First-principles data

SiO2(101) (α-cristobalite, 4.9 single silanols/nm²), band of the Si-O stretch of OH bonded to Si (mixed with the motion of the slab's own bonds; one mode per cell) at the reacting site after the step O-MoCl3(OH)* + H2O → O-MoCl2(OH)2* + HCl (earlier: MoCl5 binds at O-H and loses Cl as HCl, then H2O replaces the grafted group's Cl with OH, releasing HCl), supercell cross-section 1.6 nm²
functional: r²SCAN+rVV10
remark: the product may have lower forms
mean length of the bonds involved in the stretch: 1.621 Å
Cartesian IFC between the bonded atoms in the bond direction: 27.4 eV/Å²
relative contribution of the named vibration to the band: 71 %

Si3N4 (amorphous, surface NH2: 4.3 nm⁻², surface NH: 4.3 nm⁻²), band of the symmetric C-H stretch of CH3 bonded to Si (3 modes per cell) at the reacting site after the step N-H* + SiMe3(NMe2) → N-SiMe3* + HNMe2, supercell cross-section 1.2 nm²
functional: r²SCAN+rVV10
remark: one small patch, and a learned potential made the glass; the product may have lower forms
mean length of the bonds involved in the stretch: 1.095 Å
Cartesian IFC between the bonded atoms in the bond direction: 29.8 eV/Å²